r2SCAN+rVV10 predicts that melt-quenched amorphous Ti22.3Nb6.1Hf3.9O67.7 (remark: a learned potential made the glass; this method failed its lab check; its conductivities tend to be low) has an Allen-Feldman thermal conductivity at 100 K of 0.464 W m⁻¹ K⁻¹, an Allen-Feldman thermal conductivity at 150 K of 0.678 W m⁻¹ K⁻¹, an Allen-Feldman thermal conductivity at 200 K of 0.836 W m⁻¹ K⁻¹, an Allen-Feldman thermal conductivity at 250 K of 0.951 W m⁻¹ K⁻¹, an Allen-Feldman thermal conductivity at 400 K of 1.14 W m⁻¹ K⁻¹ and an Allen-Feldman thermal conductivity at 500 K of 1.20 W m⁻¹ K⁻¹.
r2SCAN+rVV10 gives amorphous Sb30Si15Se55 (remark: a learned potential made the glass; this method failed its lab check; its conductivities tend to be low) an Allen-Feldman thermal conductivity at 100 K of 0.125 W m⁻¹ K⁻¹, an Allen-Feldman thermal conductivity at 150 K of 0.132 W m⁻¹ K⁻¹, an Allen-Feldman thermal conductivity at 200 K of 0.136 W m⁻¹ K⁻¹, an Allen-Feldman thermal conductivity at 250 K of 0.138 W m⁻¹ K⁻¹, an Allen-Feldman thermal conductivity at 400 K of 0.140 W m⁻¹ K⁻¹ and an Allen-Feldman thermal conductivity at 500 K of 0.140 W m⁻¹ K⁻¹.
r2SCAN+rVV10 gives melt-quenched amorphous germanium-tellurium-sulfur (19 at.% Ge, 42 at.% Te and 39 at.% S) (remark: a learned potential made the glass; the alloy has partly unmixed; this method failed its lab check; its conductivities tend to be low) an Allen-Feldman thermal conductivity at 600 K of 0.149 W m⁻¹ K⁻¹.
r2SCAN+rVV10 gives melt-quenched amorphous germanium-tellurium-selenium (23 at.% Ge, 30 at.% Te and 47 at.% Se) (remark: a learned potential made the glass; this method failed its lab check; its conductivities tend to be low) an Allen-Feldman thermal conductivity at 100 K of 0.117 W m⁻¹ K⁻¹, an Allen-Feldman thermal conductivity at 150 K of 0.123 W m⁻¹ K⁻¹, an Allen-Feldman thermal conductivity at 200 K of 0.125 W m⁻¹ K⁻¹, an Allen-Feldman thermal conductivity at 250 K of 0.126 W m⁻¹ K⁻¹, an Allen-Feldman thermal conductivity at 400 K of 0.128 W m⁻¹ K⁻¹ and an Allen-Feldman thermal conductivity at 500 K of 0.128 W m⁻¹ K⁻¹.
r2SCAN+rVV10 gives melt-quenched amorphous Si–B–C (19 at.% Si, 17 at.% B and 64 at.% C, 2.982 g/cc) (remark: a learned potential made the glass; this method failed its lab check; its conductivities tend to be low) an Allen-Feldman thermal conductivity at 100 K of 0.466 W m⁻¹ K⁻¹, an Allen-Feldman thermal conductivity at 150 K of 0.802 W m⁻¹ K⁻¹, an Allen-Feldman thermal conductivity at 200 K of 1.09 W m⁻¹ K⁻¹, an Allen-Feldman thermal conductivity at 250 K of 1.31 W m⁻¹ K⁻¹, an Allen-Feldman thermal conductivity at 400 K of 1.73 W m⁻¹ K⁻¹ and an Allen-Feldman thermal conductivity at 500 K of 1.87 W m⁻¹ K⁻¹.
r2SCAN+rVV10 gives melt-quenched amorphous Hf20Ba13.2Zr4.5O62.3 (remark: a learned potential made the glass; this method failed its lab check; its conductivities tend to be low) an Allen-Feldman thermal conductivity at 600 K of 0.674 W m⁻¹ K⁻¹.
r2SCAN+rVV10 gives melt-quenched amorphous Ga15.5Mg12.2In11.7Sn2.5O58.1 (remark: a learned potential made the glass; this method failed its lab check; its conductivities tend to be low) an Allen-Feldman thermal conductivity at 100 K of 0.441 W m⁻¹ K⁻¹, an Allen-Feldman thermal conductivity at 150 K of 0.602 W m⁻¹ K⁻¹, an Allen-Feldman thermal conductivity at 200 K of 0.714 W m⁻¹ K⁻¹, an Allen-Feldman thermal conductivity at 250 K of 0.791 W m⁻¹ K⁻¹, an Allen-Feldman thermal conductivity at 400 K of 0.911 W m⁻¹ K⁻¹ and an Allen-Feldman thermal conductivity at 500 K of 0.946 W m⁻¹ K⁻¹.
r2SCAN+rVV10 predicts that melt-quenched amorphous Hf20.4Si9.4Al7.9O43.6N18.7 (remark: a learned potential made the glass; this method failed its lab check; its conductivities tend to be low) has an Allen-Feldman thermal conductivity at 100 K of 0.337 W m⁻¹ K⁻¹, an Allen-Feldman thermal conductivity at 150 K of 0.481 W m⁻¹ K⁻¹, an Allen-Feldman thermal conductivity at 200 K of 0.597 W m⁻¹ K⁻¹, an Allen-Feldman thermal conductivity at 250 K of 0.686 W m⁻¹ K⁻¹, an Allen-Feldman thermal conductivity at 400 K of 0.840 W m⁻¹ K⁻¹ and an Allen-Feldman thermal conductivity at 500 K of 0.891 W m⁻¹ K⁻¹.
r2SCAN+rVV10 gives amorphous La61Zr39 oxide (remark: a learned potential made the glass; this method failed its lab check; its conductivities tend to be low) an Allen-Feldman thermal conductivity at 600 K of 0.915 W m⁻¹ K⁻¹.
r2SCAN+rVV10 gives melt-quenched amorphous indium-selenium (12 at.% In and 88 at.% Se) (remark: a learned potential made the glass; this method failed its lab check; its conductivities tend to be low) an Allen-Feldman thermal conductivity at 600 K of 0.136 W m⁻¹ K⁻¹.
r2SCAN+rVV10 gives melt-quenched amorphous germanium-sulfur (17 at.% Ge and 83 at.% S) (remark: a learned potential made the glass; this method failed its lab check; its conductivities tend to be low) an Allen-Feldman thermal conductivity at 600 K of 0.166 W m⁻¹ K⁻¹.
r2SCAN+rVV10 predicts that melt-quenched amorphous Zr-doped Ga2O3 (17 cation % Zr) (remark: a learned potential made the glass; this method failed its lab check; its conductivities tend to be low) has an Allen-Feldman thermal conductivity at 100 K of 0.496 W m⁻¹ K⁻¹, an Allen-Feldman thermal conductivity at 150 K of 0.676 W m⁻¹ K⁻¹, an Allen-Feldman thermal conductivity at 200 K of 0.797 W m⁻¹ K⁻¹, an Allen-Feldman thermal conductivity at 250 K of 0.881 W m⁻¹ K⁻¹, an Allen-Feldman thermal conductivity at 400 K of 1.01 W m⁻¹ K⁻¹ and an Allen-Feldman thermal conductivity at 500 K of 1.05 W m⁻¹ K⁻¹.
r2SCAN+rVV10 gives melt-quenched amorphous Al20.6Si16.8O58.9N3.8 (remark: a learned potential made the glass; this method failed its lab check; its conductivities tend to be low) an Allen-Feldman thermal conductivity at 600 K of 1.34 W m⁻¹ K⁻¹.
r2SCAN+rVV10 gives melt-quenched amorphous SiB4.2C4.8 (density 2.847 g/cm³) (remark: a learned potential made the glass; the glass is under strong stress; this method failed its lab check; its conductivities tend to be low) an Allen-Feldman thermal conductivity at 100 K of 0.489 W m⁻¹ K⁻¹, an Allen-Feldman thermal conductivity at 150 K of 0.879 W m⁻¹ K⁻¹, an Allen-Feldman thermal conductivity at 200 K of 1.23 W m⁻¹ K⁻¹, an Allen-Feldman thermal conductivity at 250 K of 1.52 W m⁻¹ K⁻¹, an Allen-Feldman thermal conductivity at 400 K of 2.06 W m⁻¹ K⁻¹ and an Allen-Feldman thermal conductivity at 500 K of 2.26 W m⁻¹ K⁻¹.
r2SCAN+rVV10 predicts that amorphous Ge38Se34S28 (remark: a learned potential made the glass; this method failed its lab check; its conductivities tend to be low) has an Allen-Feldman thermal conductivity at 600 K of 0.186 W m⁻¹ K⁻¹.
r2SCAN+rVV10 predicts that melt-quenched amorphous Hf21.3Sr18.1O60.6 (remark: a learned potential made the glass; this method failed its lab check; its conductivities tend to be low) has an Allen-Feldman thermal conductivity at 600 K of 0.744 W m⁻¹ K⁻¹.
r2SCAN+rVV10 gives melt-quenched amorphous Zn30.3Sn10.5Al3.1O56 (remark: a learned potential made the glass; this method failed its lab check; its conductivities tend to be low) an Allen-Feldman thermal conductivity at 600 K of 0.900 W m⁻¹ K⁻¹.
r2SCAN+rVV10 gives melt-quenched amorphous tin-arsenic-antimony-tellurium (15 at.% Sn, 50 at.% As, 5 at.% Sb and 30 at.% Te) (remark: a learned potential made the glass; this method failed its lab check; its conductivities tend to be low) an Allen-Feldman thermal conductivity at 600 K of 0.166 W m⁻¹ K⁻¹.
r2SCAN+rVV10 gives melt-quenched amorphous Si-doped Al2O3 (10 cation % Si) (remark: a learned potential made the glass; this method failed its lab check; its conductivities tend to be low) an Allen-Feldman thermal conductivity at 100 K of 0.553 W m⁻¹ K⁻¹, an Allen-Feldman thermal conductivity at 150 K of 0.890 W m⁻¹ K⁻¹, an Allen-Feldman thermal conductivity at 200 K of 1.15 W m⁻¹ K⁻¹, an Allen-Feldman thermal conductivity at 250 K of 1.35 W m⁻¹ K⁻¹, an Allen-Feldman thermal conductivity at 400 K of 1.67 W m⁻¹ K⁻¹ and an Allen-Feldman thermal conductivity at 500 K of 1.78 W m⁻¹ K⁻¹.
r2SCAN+rVV10 gives melt-quenched amorphous Pb14La5.4Te19.5O61.1 (remark: a learned potential made the glass; this method failed its lab check; its conductivities tend to be low) an Allen-Feldman thermal conductivity at 100 K of 0.248 W m⁻¹ K⁻¹, an Allen-Feldman thermal conductivity at 150 K of 0.304 W m⁻¹ K⁻¹, an Allen-Feldman thermal conductivity at 200 K of 0.341 W m⁻¹ K⁻¹, an Allen-Feldman thermal conductivity at 250 K of 0.367 W m⁻¹ K⁻¹, an Allen-Feldman thermal conductivity at 400 K of 0.409 W m⁻¹ K⁻¹ and an Allen-Feldman thermal conductivity at 500 K of 0.422 W m⁻¹ K⁻¹.
r2SCAN+rVV10 gives melt-quenched amorphous Si23.4Mg14.9O61.7 (remark: a learned potential made the glass; this method failed its lab check; its conductivities tend to be low) an Allen-Feldman thermal conductivity at 600 K of 1.21 W m⁻¹ K⁻¹.
r2SCAN+rVV10 gives melt-quenched amorphous Si23.1Al14.2O53.3N9.4 (remark: a learned potential made the glass; the cells have voids; this method failed its lab check; its conductivities tend to be low) an Allen-Feldman thermal conductivity at 600 K of 1.32 W m⁻¹ K⁻¹.
r2SCAN+rVV10 gives melt-quenched amorphous germanium-antimony-tellurium-selenium (13 at.% Ge, 15 at.% Sb, 48 at.% Te and 24 at.% Se) (remark: a learned potential made the glass; this method failed its lab check; its conductivities tend to be low) an Allen-Feldman thermal conductivity at 600 K of 0.134 W m⁻¹ K⁻¹.
r2SCAN+rVV10 predicts that melt-quenched amorphous gallium-germanium-selenium (5 at.% Ga, 10 at.% Ge and 85 at.% Se) (remark: a learned potential made the glass; this method failed its lab check; its conductivities tend to be low) has an Allen-Feldman thermal conductivity at 100 K of 0.123 W m⁻¹ K⁻¹, an Allen-Feldman thermal conductivity at 150 K of 0.129 W m⁻¹ K⁻¹, an Allen-Feldman thermal conductivity at 200 K of 0.131 W m⁻¹ K⁻¹, an Allen-Feldman thermal conductivity at 250 K of 0.133 W m⁻¹ K⁻¹, an Allen-Feldman thermal conductivity at 400 K of 0.134 W m⁻¹ K⁻¹ and an Allen-Feldman thermal conductivity at 500 K of 0.135 W m⁻¹ K⁻¹.
r2SCAN+rVV10 predicts that melt-quenched amorphous Al18.1Pb9.1Ge6.3Zr5.9O60.6 (remark: a learned potential made the glass; this method failed its lab check; its conductivities tend to be low) has an Allen-Feldman thermal conductivity at 100 K of 0.328 W m⁻¹ K⁻¹, an Allen-Feldman thermal conductivity at 150 K of 0.463 W m⁻¹ K⁻¹, an Allen-Feldman thermal conductivity at 200 K of 0.558 W m⁻¹ K⁻¹, an Allen-Feldman thermal conductivity at 250 K of 0.626 W m⁻¹ K⁻¹, an Allen-Feldman thermal conductivity at 400 K of 0.738 W m⁻¹ K⁻¹ and an Allen-Feldman thermal conductivity at 500 K of 0.774 W m⁻¹ K⁻¹.
r2SCAN+rVV10 gives melt-quenched amorphous Hf15.5Zr10.7La10.3Al3.2O34.9N25.3 (remark: a learned potential made the glass; this method failed its lab check; its conductivities tend to be low) an Allen-Feldman thermal conductivity at 100 K of 0.379 W m⁻¹ K⁻¹, an Allen-Feldman thermal conductivity at 150 K of 0.515 W m⁻¹ K⁻¹, an Allen-Feldman thermal conductivity at 200 K of 0.616 W m⁻¹ K⁻¹, an Allen-Feldman thermal conductivity at 250 K of 0.689 W m⁻¹ K⁻¹, an Allen-Feldman thermal conductivity at 400 K of 0.805 W m⁻¹ K⁻¹ and an Allen-Feldman thermal conductivity at 500 K of 0.841 W m⁻¹ K⁻¹.
r2SCAN+rVV10 predicts that melt-quenched amorphous Hf19.6Ta7.3Al6.3O66.8 (remark: a learned potential made the glass; this method failed its lab check; its conductivities tend to be low) has an Allen-Feldman thermal conductivity at 100 K of 0.378 W m⁻¹ K⁻¹, an Allen-Feldman thermal conductivity at 150 K of 0.532 W m⁻¹ K⁻¹, an Allen-Feldman thermal conductivity at 200 K of 0.654 W m⁻¹ K⁻¹, an Allen-Feldman thermal conductivity at 250 K of 0.746 W m⁻¹ K⁻¹, an Allen-Feldman thermal conductivity at 400 K of 0.901 W m⁻¹ K⁻¹ and an Allen-Feldman thermal conductivity at 500 K of 0.950 W m⁻¹ K⁻¹.
r2SCAN+rVV10 gives melt-quenched amorphous Si30.9Ca10.6Ba2.6O17.9N38 (remark: a learned potential made the glass; this method failed its lab check; its conductivities tend to be low) an Allen-Feldman thermal conductivity at 100 K of 0.417 W m⁻¹ K⁻¹, an Allen-Feldman thermal conductivity at 150 K of 0.619 W m⁻¹ K⁻¹, an Allen-Feldman thermal conductivity at 200 K of 0.764 W m⁻¹ K⁻¹, an Allen-Feldman thermal conductivity at 250 K of 0.870 W m⁻¹ K⁻¹, an Allen-Feldman thermal conductivity at 400 K of 1.05 W m⁻¹ K⁻¹ and an Allen-Feldman thermal conductivity at 500 K of 1.12 W m⁻¹ K⁻¹.
r2SCAN+rVV10 gives melt-quenched amorphous Al24.6Sr12.9Si4.2O58.2 (remark: a learned potential made the glass; this method failed its lab check; its conductivities tend to be low) an Allen-Feldman thermal conductivity at 100 K of 0.416 W m⁻¹ K⁻¹, an Allen-Feldman thermal conductivity at 150 K of 0.577 W m⁻¹ K⁻¹, an Allen-Feldman thermal conductivity at 200 K of 0.689 W m⁻¹ K⁻¹, an Allen-Feldman thermal conductivity at 250 K of 0.768 W m⁻¹ K⁻¹, an Allen-Feldman thermal conductivity at 400 K of 0.897 W m⁻¹ K⁻¹ and an Allen-Feldman thermal conductivity at 500 K of 0.939 W m⁻¹ K⁻¹.
r2SCAN+rVV10 gives melt-quenched amorphous Hf13.7Zr10.5La7.6Mg4.3O64 (remark: a learned potential made the glass; this method failed its lab check; its conductivities tend to be low) an Allen-Feldman thermal conductivity at 100 K of 0.406 W m⁻¹ K⁻¹, an Allen-Feldman thermal conductivity at 150 K of 0.567 W m⁻¹ K⁻¹, an Allen-Feldman thermal conductivity at 200 K of 0.684 W m⁻¹ K⁻¹, an Allen-Feldman thermal conductivity at 250 K of 0.766 W m⁻¹ K⁻¹, an Allen-Feldman thermal conductivity at 400 K of 0.892 W m⁻¹ K⁻¹ and an Allen-Feldman thermal conductivity at 500 K of 0.930 W m⁻¹ K⁻¹.
r2SCAN+rVV10 gives melt-quenched amorphous Ta22Ga5.2Hf3.4O69.5 (remark: a learned potential made the glass; this method failed its lab check; its conductivities tend to be low) an Allen-Feldman thermal conductivity at 100 K of 0.367 W m⁻¹ K⁻¹, an Allen-Feldman thermal conductivity at 150 K of 0.488 W m⁻¹ K⁻¹, an Allen-Feldman thermal conductivity at 200 K of 0.576 W m⁻¹ K⁻¹, an Allen-Feldman thermal conductivity at 250 K of 0.641 W m⁻¹ K⁻¹, an Allen-Feldman thermal conductivity at 400 K of 0.756 W m⁻¹ K⁻¹ and an Allen-Feldman thermal conductivity at 500 K of 0.795 W m⁻¹ K⁻¹.
r2SCAN+rVV10 gives melt-quenched amorphous germanium-antimony-selenium (31 at.% Ge, 36 at.% Sb and 33 at.% Se) (remark: a learned potential made the glass; this method failed its lab check; its conductivities tend to be low) an Allen-Feldman thermal conductivity at 600 K of 0.175 W m⁻¹ K⁻¹.